{"compound": "Ge6Sn2Se7Te", "space_group": "Pm", "method": "r2SCAN", "calculated bandgap energy [eV]": 0.4}
{"compound": "h-MgO", "space_group": "P63/mmc", "system": "started as P63/mmc", "measured": "MgO (Fm-3m): band gap 7.8 eV (direct)", "method": "LDA", "calculated bandgap energy [eV]": 3.5}
{"compound": "LiMgAs", "space_group": "F-43m", "system": "+1.5% uniaxial strain along [001], other dimensions held", "method": "HSE06@PBE", "calculated bandgap energy [eV]": 2.0}
{"compound": "rhombohedral CdGeO3", "space_group": "R-3c", "system": "(0001) in-plane biaxial strain of +1%", "method": "HSE06@PBE", "calculated bandgap energy [eV]": 2.5}
{"compound": "orthorhombic Pb3SSe2", "space_group": "Immm", "method": "HSE06", "calculated bandgap energy [eV]": 0.6}
{"compound": "ScBi2FeO6", "space_group": "R3", "method": "PBE0", "calculated bandgap energy [eV]": 4.1}
{"compound": "monoclinic Ga4Al2PAs5", "space_group": "Cm", "system": "(100) in-plane biaxial strain of +1.5%", "method": "PBE0@PBE", "calculated bandgap energy [eV]": 2.1}
{"compound": "triclinic YInAl6O12", "space_group": "P1", "method": "r2SCAN", "calculated bandgap energy [eV]": 4.4}
{"compound": "rhombohedral NaLiNb2O6", "space_group": "R3", "method": "PBE0@PBE", "calculated bandgap energy [eV]": 5.8}
{"compound": "orthorhombic HfPbSiGeO8", "space_group": "Imm2", "method": "HSE06@PBE", "calculated bandgap energy [eV]": 2.4}
{"compound": "monoclinic MoSn2Te6", "space_group": "C2/m", "method": "rev-vdW-DF2", "calculated bandgap energy [eV]": 0.0}
{"compound": "β-Si3N4", "system": "P63 before optimization", "measured": "Si3N4 (amorphous): band gap 5.0 eV (approximate value)", "method": "GLLB-SC", "calculated bandgap energy [eV]": 7.1}
{"compound": "monoclinic Al5InP4As2", "space_group": "Cm", "method": "PBE0@PBE", "calculated bandgap energy [eV]": 3.1}
{"compound": "SnSi9", "space_group": "I-4", "method": "GFN1-xTB (tight binding)", "calculated bandgap energy [eV]": 0.4}
{"compound": "monoclinic GeSi2O6", "space_group": "C2", "method": "HSE06", "calculated bandgap energy [eV]": 6.5}
{"compound": "alpha-PbO", "measured": "band gap 1.9 eV (litharge (α, tetragonal))", "method": "HSE06", "calculated bandgap energy [eV]": 1.9}
{"compound": "orthorhombic HfZr2O6", "space_group": "Immm", "method": "LDA", "calculated bandgap energy [eV]": 3.3}
{"compound": "monoclinic ordered Sn0.5Si0.5O2", "space_group": "P21", "system": "P = 2.5 GPa", "method": "HSE06@PBE", "calculated bandgap energy [eV]": 4.0}
{"compound": "monoclinic InGa2P3", "space_group": "Cc", "method": "HSE06@PBE", "calculated bandgap energy [eV]": 2.2}
{"compound": "CuCl", "system": "sheet", "method": "PBE", "calculated bandgap energy [eV]": 1.3}
{"compound": "cubic perovskite KCdF3", "system": "P = 1.5 GPa", "method": "HSE06", "calculated bandgap energy [eV]": 5.1}
{"compound": "CrMnSi2", "space_group": "Pmn21", "method": "PBEsol", "calculated bandgap energy [eV]": 0.0}
{"compound": "HfVS4", "space_group": "Cmmm", "method": "WC", "calculated bandgap energy [eV]": 0.0}
{"compound": "tetragonal CPb3", "space_group": "P-4m2", "system": "under biaxial strain of +3% in the (001) plane, other dimensions fixed", "method": "PBEsol", "calculated bandgap energy [eV]": 0.0}
{"compound": "orthorhombic HfTiZr2O8", "space_group": "C222", "method": "LDA", "calculated bandgap energy [eV]": 2.9}
{"compound": "monoclinic MgHgZn2O4", "space_group": "Cm", "method": "PBEsol", "remark": "doubtful: the gap is so narrow that the bands may be crossed or inverted", "calculated bandgap energy [eV]": 0.1}
{"compound": "tetragonal PtPdGa2", "space_group": "P4/mmm", "method": "r2SCAN", "calculated bandgap energy [eV]": 0.0}
{"compound": "Al3BN4", "space_group": "P3m1", "method": "HSE06@PBE", "calculated bandgap energy [eV]": 5.5}
{"compound": "β-PbF2", "system": "initial space group Aea2", "measured": "band gap 5.0 eV (cubic)", "method": "HSE06@PBE", "calculated bandgap energy [eV]": 5.7}
{"compound": "wurtzite SiGe", "space_group": "P63mc", "system": "+2.4% biaxial strain in the (10-10) plane, other dimensions held", "measured": "Si0.5Ge0.5 (alloy, amorphous): optical gap 1.43 eV (film, hydrogenated a-Si,Ge:H, about 50 at.% Ge, magnetron sputtered, Tauc plot)", "method": "PBEsol", "remark": "doubtful: the gap is so narrow that the bands may be crossed or inverted", "calculated bandgap energy [eV]": 0.1}
{"compound": "trigonal In3Ga2AlAsN5", "space_group": "P3m1", "method": "r2SCAN+D4", "calculated bandgap energy [eV]": 0.0}
{"compound": "InAl3N4", "space_group": "Cm", "system": "on the lattice of GaAl3N4", "method": "PBE0", "calculated bandgap energy [eV]": 5.0}